ordered CaMgSi1.5Ge1.5 (Pm) by r2SCAN+D3(BJ) => mixing enthalpy with respect to Pmn21 CaMgSi3 and Pmn21 CaMgGe3 -35.33 meV atom⁻¹